Q: What does r²SCAN+D4 give for HfO(SeO3) (Pnma) (remark: without LO-TO splitting)?
A: The top zone-centre optical mode is 974 cm⁻¹.

Q: What does DFT (r2SCAN) give for SnTa2MoTeSe2S3 (P-1) (remark: without LO-TO splitting)?
A: The top zone-centre optical mode is 379 cm⁻¹.

Task: estimate the r²SCANh result for Zn3Ge2As4P2H4 (I-42d) (remark: without LO-TO splitting).
Answer: top zone-centre optical mode 2270 cm⁻¹

Q: What does DFT (r2SCAN) give for La2HfTiO7 (Ima2) (remark: without LO-TO splitting)?
A: The top zone-centre optical mode is 759 cm⁻¹.

Q: What does DFT (r2SCAN) give for Tl3InSb2Te2Se4 (P2/m) (remark: without LO-TO splitting)?
A: The top zone-centre optical mode is 221 cm⁻¹.

Task: estimate the r²SCAN+rVV10 result for Pb3SnGe4Te8 (Cm) (remark: without LO-TO splitting).
Answer: top zone-centre optical mode 151 cm⁻¹

Task: estimate the HSEsol result for ordered Cd0.5Zn0.5P2 (C2221) (remark: without LO-TO splitting).
Answer: top zone-centre optical mode 492 cm⁻¹

Q: What does DFT (LDA) give for Ba2ScPaO6 (C2/m) (remark: without LO-TO splitting)?
A: The top zone-centre optical mode is 763 cm⁻¹.

Task: estimate the r²SCAN+U result for AlCrO2(OH)2 (Pm) (remark: without LO-TO splitting).
Answer: top zone-centre optical mode 2644 cm⁻¹

Task: estimate the r²SCANh result for ZnTiMoO6 (P21212) (remark: without LO-TO splitting).
Answer: top zone-centre optical mode 939 cm⁻¹

Task: estimate the DFT (r2SCAN) result for BeAl2HfN4 (Pc) (remark: without LO-TO splitting).
Answer: top zone-centre optical mode 829 cm⁻¹

Task: estimate the r²SCANh result for YTiTaO6 (P3) (remark: without LO-TO splitting).
Answer: top zone-centre optical mode 775 cm⁻¹